PET-OMAD-S+D3(BJ) (machine-learned potential) run on Al2Se5 (C2/m, monoclinic) finished: volume = 22 Å³/atom
r²SCAN run on RhPt3 (Pm-3m, cubic) finished: volume = 15 Å³/atom
rVV10 run on SnTeS4 (C2/m) finished: volume = 25 Å³/atom
r2SCAN+rVV10 run on ordered Hf5Zn2Al0.5Ga0.5 (Cmmm, orthorhombic) finished: volume = 19 Å³/atom
rVV10 run on Ta3WSe8 (Cm, monoclinic) finished: volume = 22 Å³/atom
MACE-MPA-0 (machine-learned potential) run on Re3CdGe2 (P6/mmm, hexagonal) finished: volume = 18 Å³/atom
PBEsol run on Sc2Zr2N3 (C2/m, monoclinic) finished: volume = 13 Å³/atom
PET-OMat-S (machine-learned potential) run on Ru4Ir3RhCo2 (C2, monoclinic) finished: volume = 13 Å³/atom
PBEsol run on Co2AlSiGe (Cm) finished: volume = 13 Å³/atom
r²SCAN run on ordered Co3Si1.5Ge0.5 (Cm, monoclinic) finished: volume = 12 Å³/atom
PBEsol run on LaCo (P21/m, monoclinic) (remark: doubtful: it relaxed to a cell whose proportions differ from the given one's by over 8%) finished: volume = 21 Å³/atom
BEEF-vdW run on Ga4AlBAs4Sb2 (Cm, monoclinic) finished: volume = 24 Å³/atom
MACE-MPA-0 (machine-learned potential) run on ordered WCr2Ge0.5Si0.5 (P4/mmm, tetragonal) finished: volume = 13 Å³/atom
r²SCAN run on ScIn2N3 (P3m1, trigonal) finished: volume = 15 Å³/atom
r²SCAN run on Co5Pt4 (I4/mmm, tetragonal) finished: volume = 13 Å³/atom
HSE06 run on PtAl2In2Ga (P-4m2, tetragonal) finished: volume = 20 Å³/atom
PET-OMat-S (machine-learned potential) run on ordered Hf0.5Ti0.5Si2 (Pmma, orthorhombic) finished: volume = 15 Å³/atom
PET-OMat-S (machine-learned potential) run on MgCuP (P63mc, hexagonal) finished: volume = 15 Å³/atom
r²SCAN run on BaPbZr2O6 (Imm2, orthorhombic) finished: volume = 15 Å³/atom
r²SCAN run on La6Al7 (R-3m, rhombohedral) finished: volume = 25 Å³/atom
GAM run on PdAsN (P213) finished: volume = 15 Å³/atom
PBEsol run on GaAl2B2P4N (Imm2, orthorhombic) finished: volume = 15 Å³/atom
PET-OMat-S (machine-learned potential) run on Co4PtNi4 (I4/mmm, tetragonal) finished: volume = 11 Å³/atom
LDA run on Rh4Cu2Ag3 (Immm, orthorhombic) finished: volume = 14 Å³/atom